Computed values

crystal	case	theory	remark	result
baddeleyite (zirconia)	Cl-F pair (Cl_O–F_O), charge 0, on the O site with 3 Zr at 2.05 to 2.16 Å, atom: Zr with 5 O at 2.11 to 2.26 Å, 1 F at 2.32 Å and 1 Cl at 2.46 Å, 2.3 Å from the defect	r2SCAN ΔSCF	such values missed their lab check, which had only other elements	ΔBE(Zr 3d) vs. defect-free bulk -2.15 eV; initial-state term of ΔEB(Zr 3d) (defective minus perfect crystal) -0.91 eV; ΔEB(Zr 3d) due to final-state effects (vs. the pristine host) -1.24 eV
bixbyite indium oxide	Mo-H pair (Mo_In–H_i), In site in a shell of 6 O, mean radius 2.19 Å, charge states +3 and +2 with net moments of 1 μB and 2 μB respectively	HISS	the pair isn't bound at some charges; the host also self-traps holes; such barriers missed their lab check, and real ones can be far lower	Eb (Marcus), hole capture, q = +2 0.23 eV
alpha-cristobalite SiO2 (101) surface carrying 4.9 × 10¹⁴ single silanols/cm²	gain peak (mostly the O-H stretch of weakly hydrogen-bonded OH bonded to Si) in the infrared difference spectrum (after less before, reacting groups only, field normal to the surface, 20 cm-1 line width) of the step Y-O-H* + HfCl4 → Y-O-HfCl3* + HCl (earlier: YCp3 binds at O-H and loses Cp as CpH, then H2O replaces the grafted group's Cp with OH, releasing CpH (twice)), in-plane cell area of 1.6 nm²	r2SCAN+rVV10	such values missed their lab check in r2SCAN+rVV10; one OH had gained or lost an atom beforehand, which the equation doesn't show; noisy force constants; the product may have lower forms	ω_harm 3754 cm⁻¹
a-In-Ga-O (cation ratio In:Ga = 1:2)	O atom (bonded to 3 Ga; 2.69 Å from the defect) at an O vacancy (charge +2; the missing O was bonded to 2 In and 1 Ga; nearest metals In at 2.1 Å, Ga at 2.2 Å, In at 2.5 Å, In at 2.9 Å and In at 3.1 Å)	HSE06 on r2SCAN geometries	such values missed their lab check; a learned potential made the glass; includes a lasting rearrangement of the glass	C_Q (e²qQ/h) of ¹⁷O 5.50 MHz
a-In-Ga-O (cation ratio In:Ga = 2:1)	O atom (bonded to 2 In and 1 Ga; 3.99 Å from the defect) (the higher in shift of 2 such) at an O vacancy holding one H (charge -1; as H on metal; the missing O was bonded to 4 In; nearest metals In at 2.0 Å, In at 2.2 Å, In at 2.4 Å, In at 2.6 Å and Ga at 3.4 Å)	DFT-r2SCAN	not checked against measurements; a learned potential made the glass; it may ionize in a larger cell; metals trap two of the electrons, and in HSE06 such forms are almost never as stable as charge +1; includes a lasting rearrangement of the glass; without the cell's charged background, about 0.2 eV higher per unit of positive charge; with the core hole its sign may differ	initial-state ΔBE(O 1s) vs. the O mean in the defect-free film 0.27 eV; initial-state oxygen 1s core-electron binding energy minus that of the same atom without the defect -0.06 eV
gas-phase dissociative ionization e⁻ + CoCp(CO)(NMe3) → CoCp(NMe3)⁺ + CO + 2 e⁻	-	ωB97M-V//ωB97X-D3(BJ)	not checked against measurements; a ground state's spin is unsure	thermodynamic threshold energy at 0 K 6.59 eV
the reaction TaI5* → TaI4* + I* on Al-terminated Al3Ta(110) precovered with 7.2 CH3 per nm²	1.4 nm² cell	harmonic transition-state theory on rev-vdW-DF2	this method missed its lab check on clean surfaces' barriers; the layer has a lower arrangement that the search missed; the layer rearranges into a higher form than its reference, and a lower one may exist; only an estimate, as no saddle converged; may be too fast, as any rise to the separated fragments isn't counted	log₁₀ of the forward rate constant kf (s⁻¹) at 200 °C 10.5; log₁₀ of the forward rate constant kf (s⁻¹) at 300 °C 10.9; log₁₀ of the forward rate constant kf (s⁻¹) at 400 °C 11.2
fluorinated anatase TiO2(101), with 5.2 terminal F and 5.2 bridging F per nm², after replacing 1.7 O per nm² by 2 F each	reaction O(surface) + F2(g) → 2 F(surface) + 1/2 O2(g), 1.16 nm² cell	RPBE//r2SCAN+rVV10	not checked against measurements; a rebuilt layer, which a real surface needn't reach	mean energy change of the reaction on going from zero to this coverage -3.74 eV